Formula  Symmetry  Case  Method  Remark  Result
zinc-blende SiGe  F-43m  Au on Si's site, an ordered alloy, net spin 2 μB at charge +1 and 1 μB at charge 0  r2SCAN  the spin is unsure; this method missed its lab check  transition level above valence band (+1/0) 0.05 eV; transition level below conduction band (+1/0) 0.72 eV
m-HfO₂  -  N_O–Va_O pair, at O sites with 4 Hf neighbors (average 2.20 Å) and 4 Hf neighbors (average 2.20 Å), spin moment 0 μB in the -1 charge state and 1 μB in the -2 charge state, with the -2 charge state in a metastable structure  r2SCAN  the pair isn't bound at some charges; one charge would lose its carrier to a band; this method missed its lab check  transition level above valence band (-1/-2) 4.77 eV; transition level below conduction band (-1/-2) -0.19 eV
quartz (SiO₂)  P3₂21  N_O–Hᵢ pair, M_tot = 1 μ_B at q = -1, M_tot = 0 μ_B at q = -2, metastable state at q = -2  HSE06  one charge is never the lowest (negative U); the pair isn't bound at some charges  transition level above valence band (-1/-2) 6.33 eV; transition level below conduction band (-1/-2) 1.49 eV
ordered Sc0.125Al0.875N  Cm, #8  sodium at the scandium position, alloy with an ordered atomic arrangement  DD-RSH-CAM  -  transition level above valence band (+4/+1) 0.85 eV; transition level below conduction band (+4/+1) 5.16 eV; transition level above valence band (+1/0) 1.74 eV; transition level below conduction band (+1/0) 4.26 eV; transition level above valence band (0/-1) 2.25 eV; transition level below conduction band (0/-1) 3.76 eV
HfSiO₄  I4₁/amd  point defect Zn_Hf, M_tot = 0 μ_B at q = 0, M_tot = 1 μ_B at q = -1, metastable state at q = -1  r2SCAN  the spin is unsure; one charge is never the lowest (negative U); less sure for a partly filled level; this method missed its lab check  transition level above valence band (0/-1) 0.07 eV; transition level below conduction band (0/-1) 5.92 eV
α-As₂Se₃  -  point defect I_Se, site 4e (2 × As, mean bond length 2.43 Å)  G0W0@r²SCAN + r²SCAN+rVV10 relaxation energies  not converged with the cell's size; not checked against measurements  transition level above valence band (+1/0) 1.24 eV
MgZn₇Se₈  F4̄3m  point defect P_Mg, ordered alloy  G0W0@r²SCAN + r²SCAN relaxation energies  an unsure finite-size correction; a charge may not be stable; the host's gap may be too narrow; not converged with the cell's size; not checked against measurements  transition level above valence band (+3/+2) 0.57 eV
4H-SiC  -  C_Si–Ti_Si pair, most stable configuration of each charge state  DD-r²SCAN  not checked against measurements  transition level above valence band (0/-1) 2.98 eV; pressure coefficient of the transition level's height above the valence band (0/-1) 13 meV/GPa; pressure coefficient of the transition level's depth below the conduction band (0/-1) -9 meV/GPa
wurtzite AlN  P63mc  Pd on Al's site, net spin 1 μB at charge -2 and 0 μB at charge -3  HSE06  -  transition level above valence band (-2/-3) 4.43 eV; transition level below conduction band (-2/-3) 1.17 eV
Mo_i in amorphous SrTiO₃  -  energetically preferred site of each cell, arithmetic mean over cells  DD-PBE0 on r²SCAN geometries  not checked against measurements; a learned potential made the glass; charge or spin leaves the guest in some cells  transition level above valence band (+3/+2) 4.01 eV; transition level above valence band (+2/+1) 4.15 eV
cuprite Cu₂O  -  point defect Cl_O, M_tot = 1 μ_B at q = 0, M_tot = 0 μ_B at q = -1, metastable state at q = 0  HISS  it has rearranged away from the named sites; one charge is never the lowest (negative U); this method missed its lab check  transition level above valence band (0/-1) 0.94 eV; transition level below conduction band (0/-1) 1.92 eV
Al2SbAs  P-4m2  K on Al's site, an ordered alloy  r²SCAN+rVV10 with HSE06 band edges  spin-orbit coupling matters here, and is left out  transition level above valence band (+1/0) 0.28 eV; transition level below conduction band (+1/0) 1.06 eV; transition level above valence band (0/-1) 0.70 eV; transition level below conduction band (0/-1) 0.63 eV; transition level above valence band (-1/-2) 0.99 eV; transition level below conduction band (-1/-2) 0.35 eV
β-Si₃N₄  -  Mg_Si–Hᵢ pair, M_tot = 1 μ_B at q = 0, M_tot = 0 μ_B at q = -1, metastable state at q = 0  HISS  this method missed its lab check  transition level above valence band (0/-1) 0.95 eV; transition level below conduction band (0/-1) 5.68 eV
GaN  -  Sc_Ga–Fᵢ pair, net magnetization 0 μB (q = +1), 1 μB (q = 0)  DD-r²SCAN  the same atoms are lower as another defect; one charge is never the lowest (negative U)  transition level above valence band (+1/0) 0.65 eV; transition level below conduction band (+1/0) 3.04 eV
Al₄Sb₃As  P4̄3m  point defect Siᵢ, ordered alloy  HSE06  a lower state may be missing; spin-orbit coupling matters here, and is left out; a charge may not be stable; this method missed its lab check  transition level above valence band (0/-2) 1.39 eV; transition level below conduction band (0/-2) 0.04 eV
β-Ga₂O₃  C2/m  point defect K_Ga, Ga site with O coordination number 6 and average bond distance 2.00 Å, supercell moment 1 μB for charge +1, 0 μB for charge 0  HSE06  the same atoms are lower as another defect  transition level above valence band (+1/0) 1.08 eV; transition level below conduction band (+1/0) 3.13 eV
In₃AlAs₄  P4̄3m  point defect Pd_Al, ordered alloy  r²SCAN+rVV10 with HSE06 band edges  spin-orbit coupling matters here, and is left out; less sure for a partly filled d or f shell  transition level above valence band (+1/0) 0.32 eV; transition level below conduction band (+1/0) 0.72 eV; transition level above valence band (0/-1) 0.68 eV; transition level below conduction band (0/-1) 0.36 eV
Si  -  N_Si–S_Si pair, net magnetization 0 μB (q = +1), 1 μB (q = 0)  r2SCAN  depends on the cell's size; this method missed its lab check  transition level above valence band (+1/0) 0.71 eV; transition level below conduction band (+1/0) 0.07 eV
InAl₃As₄  P4̄3m  point defect Ti_Al, ordered alloy  G0W0@r²SCAN + r²SCAN relaxation energies  less sure for a partly filled d or f shell; not converged with the cell's size; not checked against measurements  transition level above valence band (+1/0) 1.08 eV
sapphire (Al₂O₃)  -  Ca_Al–Zr_Al pair, most stable configuration of each charge state  r2SCAN  not checked against measurements  transition level above valence band (+1/0) 0.11 eV; pressure coefficient of the transition level's height above the valence band (+1/0) -4 meV/GPa; pressure coefficient of the transition level's depth below the conduction band (+1/0) 54 meV/GPa
ferroelectric LiNbO3  R3c  Sc on Nb's site  r²SCAN with HSE06 band edges  less sure for a partly filled d or f shell; the host's gap is unsure  transition level above valence band (+2/+1) 1.05 eV; transition level below conduction band (+2/+1) 3.98 eV
HfZrO₄  P2₁  point defect Er_Hf, ordered alloy  DD-RSH-CAM  this method missed its lab check; 4f levels left out  transition level above valence band (+1/-1) 1.49 eV; transition level below conduction band (+1/-1) 5.23 eV
baddeleyite (ZrO₂)  -  point defect Mg_Zr, net magnetization 1 μB (q = -1), 0 μB (q = -2)  r2SCAN  one charge is never the lowest (negative U); this method missed its lab check  transition level above valence band (-1/-2) 0.36 eV; transition level below conduction band (-1/-2) 3.79 eV
C-type La₂O₃  -  point defect Si_O  r²SCAN with HSE06 band edges  r2SCAN misplaces the host's 4f levels; an unsure finite-size correction; the host's gap may be too narrow  transition level above valence band (+5/+4) 2.91 eV; transition level below conduction band (+5/+4) 2.02 eV